Task: estimate the DFT (r2SCAN) result for TiTaCN [R3m].
Answer: a 3.085 Å and c-axis lattice parameter 15.21 Å